DFT results

DFT (r2SCAN) run on interstitial O near the interface of SiO2 on Si0.75Ge0.25(001) strained to Si, interface 1, 1.9 Å into a-SiO2, charge +1: bonded to 1 Ge + 2 Si, charge -2: bonded to 2 Si (remark: one site in one model; its depth differs with its charge; the same calculation in HSE06 missed its lab check) finished: Hubbard U of the defect level, U_eff, with q = 0 as the middle charge state = 3.47 eV
DFT (r2SCAN) run on interstitial hydrogen close to the interface between Al2O3 and In0.5Ga0.5As(110), 8.0 Å into the In0.5Ga0.5As from interface 2, the lower (110) face of In0.5Ga0.5As against Al2O3, bonded to 1 As at charge +1, bonded to 1 Ga at charge -1 (remark: one site in one model; the same calculation in HSE06 missed its lab check) finished: Hubbard U of the defect level, U_eff, with q = 0 as the middle charge state = -0.59 eV
hybrid DFT (HSE06) run on interstitial O near the interface of Al2O3 on GaN(0001), 0.0 Å into the GaN from interface 2, the N face, (000-1), of GaN against Al2O3, bonded to 3 Ga at charge +2, bonded to 3 Al at charge -2 (remark: one site in one model; includes a wider rearrangement of the stack; the defect moves or rebonds away from this site; not converged with the cell's size; its depth differs with its charge; this method missed its lab check) finished: Hubbard U of the defect level, U_eff, with q = 0 as the middle charge state = 1.47 eV
HISS run on near-interface As_Ga in the Al2O3/As-terminated GaAs(001) system, 5.2 Å into GaAs from interface 2, lower As-terminated (001) GaAs against Al2O3, site bonded to 4 As (remark: one site in one model; the same calculation in HSE06 missed its lab check) finished: Hubbard U of the defect level, U_eff, with q = +1 as the middle charge state = 0.35 eV
DFT (r2SCAN) run on an O vacancy near the interface of amorphous ZrO2 on amorphous SiO2, 0.3 Å into the amorphous SiO2 from interface 2, at a site bonded to 1 Si + 2 Zr (remark: one site in one model; includes a wider rearrangement of the stack; the same calculation in HSE06 missed its lab check) finished: Hubbard U of the defect level, U_eff, with q = +1 as the middle charge state = -2.10 eV
HISS run on near-interfacial O_i defect in the SiO2-on-4H-SiC(11-20) structure, 1.7 Å into the 4H-SiC from interface 2, bonded to 3 Si at charge +2, bonded to 1 C + 1 Si at charge -2 (remark: one site in one model; includes a wider rearrangement of the stack; the defect moves or rebonds away from this site; the same calculation in HSE06 missed its lab check) finished: Hubbard U of the defect level, U_eff, with q = 0 as the middle charge state = 2.92 eV
hybrid DFT (HSE06) run on V_Ge near the GeO2/Ge(001) interface, d = 7.9 Å into Ge from interface 1, 4 bonded Ge neighbours (remark: one site in one model; a nearby site is lower; a lower state of another sort isn't counted; not converged with the cell's size; this method missed its lab check) finished: Hubbard U of the defect level, U_eff, with q = -3 as the middle charge state = 0.25 eV
hybrid DFT (HSE06) run on silicon substituted for carbon near the interface of Al2O3 with the (0001) face of 4H-SiC, site bonded to 1 O + 3 Si, 0.5 Å into 4H-SiC from interface 2 on its C face (000-1) against Al2O3 (remark: one site in one model; not converged with the cell's size; this method missed its lab check) finished: Hubbard U of the defect level, U_eff, with q = +1 as the middle charge state = 0.36 eV
hybrid DFT (HSE06) run on O interstitial near the SiO2/Si3N4 interface, distance to interface 2 = 1.5 Å, in a-Si3N4, CN(Si) = 3 at q = +2, CN(Si) = 2 at q = -2 (remark: one site in one model; includes a wider rearrangement of the stack; the defect moves or rebonds away from this site; this method missed its lab check) finished: Hubbard U of the defect level, U_eff, with q = +1 as the middle charge state = 0.39 eV
hybrid DFT (HSE06) run on interstitial H near the interface of amorphous La2O3 on amorphous SiO2, 4.0 Å into the amorphous La2O3 from interface 1, bonded to 1 La + 1 O at charge +1, bonded to 3 La at charge -1 (remark: one site in one model; includes a wider rearrangement of the stack; the H stays a proton, with its electrons on the stack's own atoms; a charge may be bound only by the small cell; this method missed its lab check) finished: Hubbard U of the defect level, U_eff, with q = 0 as the middle charge state = -1.52 eV
HISS run on interstitial O in amorphous In-Zn oxide (In:Zn = 1:3), at a site where it rests at charge 0 as a peroxide ion, with O bonded to Zn at 1.98 Å, Zn at 2.04 Å, Zn at 2.42 Å, and O bonded to Zn at 1.98 Å, Zn at 2.04 Å (remark: a learned potential made the glass; not checked against measurements, and a related check on crystals missed; a single hole may be bound too weakly; one site in one model; includes a lasting rearrangement of the glass) finished: defect correlation energy U_eff = -1.21 eV
DFT (r2SCAN) run on V_O near the amorphous-Al2O3/ZnO(11-20) interface, 3.9 Å deep in ZnO, measured from interface 2, 4-fold coordinated by Zn (remark: one site in one model; the same calculation in HSE06 missed its lab check) finished: Hubbard U of the defect level, U_eff, with q = +1 as the middle charge state = -0.52 eV
HISS run on self-trapped holes (a peroxide at charge +2) in amorphous InGaZnO4 (cooled at 270 K/ps), in a few-Å radius around a VBM O site, initial first shell: 3 Zn at 1.94, 1.99, 2.00 Å and 1 In at 2.22 Å (remark: a learned potential made the glass; not checked against measurements, and a related check on crystals missed; a single hole may be bound too weakly; one site in one model; includes a lasting rearrangement of the glass) finished: defect correlation energy U_eff = -0.55 eV
HISS run on H interstitial near the interfaces of HfO2 on SiO2 on Si(001), 0.5 Å inside a-SiO2, from interface 4, the lower Si(001)/a-SiO2 interface, bonded to 1 O in the +1 charge state and to 1 Si in the -1 state (remark: one site in one model; its rebonding leaves an atom further out short of a bond; its depth differs with its charge; the same calculation in HSE06 missed its lab check) finished: Hubbard U of the defect level, U_eff, with q = 0 as the middle charge state = -1.50 eV
hybrid DFT (HSE06) run on C on Hf's site near the interface of amorphous HfO2 on amorphous SiO2, 0.1 Å into the amorphous SiO2 from interface 2, at a site bonded to 7 O (remark: one site in one model; includes a wider rearrangement of the stack; involves a charge at which the stack's own anions bond to each other; not converged with the cell's size; its depth differs with its charge; this method missed its lab check) finished: Hubbard U of the defect level, U_eff, with q = +1 as the middle charge state = -0.87 eV
HISS run on a Ga vacancy near the interface of HfO2 on GaN(0001), 4.2 Å into the GaN from interface 2, the N face, (000-1), of GaN against HfO2, at a site bonded to 4 N (remark: one site in one model; the defect moves or rebonds away from this site; the same calculation in HSE06 missed its lab check) finished: Hubbard U of the defect level, U_eff, with q = +1 as the middle charge state = -1.27 eV, Hubbard U of the defect level, U_eff, with q = 0 as the middle charge state = 0.72 eV